Simulation summary

Q: What does optB88-vdW//r2SCAN+rVV10 give for the reaction [C7H18NO2Si]* + Ru(tmm)(CO)3 → [C7H18NO2Si]Ru(tmm)(CO)2* + CO (Ru(tmm)(CO)3 = tricarbonyl(trimethylenemethane)ruthenium) at a full inhibitor layer of (3-aminopropyl)triethoxysilane (bound by APTES + H* → SiC7H18NO2* + C2H6O; 0.7 per nm²) on methylated a-SiO2 slab modeling SiOCH, bearing 2.8 Si-CH3 groups and 1.4 OH groups per nm² (1.45 nm² surface unit cell) (remark: not checked against measurements; one patch of a glass that a learned potential made; the slab may have a lower form)?
A: The ΔEr for forming the adsorbed products from the non-interacting reactants is 0.00 eV and the reaction energy from the separated reactants to the separated products is 0.26 eV.

Task: estimate the rev-vdW-DF2//r2SCAN+rVV10 result for the reaction Ru(EtCp)2 → C14H17Ru* + H* (by C-H scission; Ru(EtCp)2 = bis(ethylcyclopentadienyl)ruthenium) at a full inhibitor layer of pinacolborane (bound by HBpin → BC6H12O2* + ½ H2; 2.5 per nm²), less one molecule per cell, on Ru(0001) (clean surface) (1.57 nm² surface unit cell) (remark: not checked against measurements; a spectator ligand has slipped on or left its metal).
Answer: ΔEr for forming the adsorbed products from the non-interacting reactants -0.76 eV

Task: estimate the HSE06-D3(BJ)//r2SCAN+rVV10 result for the reaction O-H* + LaCp3 → O-La(C5H5)2* + CpH (LaCp3 = tris(cyclopentadienyl)lanthanum) at a full inhibitor layer of aniline (bound by aniline + OH* → C6H6N* + H2O; 4.2 per nm²), less one molecule per cell, on amorphous HfO2 film surface with an areal OH density of 6.7/nm² (1.19 nm² surface unit cell) (remark: not checked against measurements; a surface atom is drawn up, over an unknown barrier; one patch of a glass that a learned potential made).
Answer: ΔEr for forming the adsorbed products from the non-interacting reactants 0.60 eV and reaction energy from the separated reactants to the separated products 0.29 eV

Q: What does optB88-vdW//r2SCAN+rVV10 give for the reaction Ru(EtCp)2 → C14H17Ru* + H* (by C-H scission; Ru(EtCp)2 = bis(ethylcyclopentadienyl)ruthenium) at a full inhibitor layer of 1-hexene (bound by BuCHCH2 → C6H11* + ½ H2; 2.7 per nm²) on Cu(111) (clean surface) (1.48 nm² surface unit cell) (remark: not checked against measurements)?
A: The ΔEr for forming the adsorbed products from the non-interacting reactants is 0.07 eV.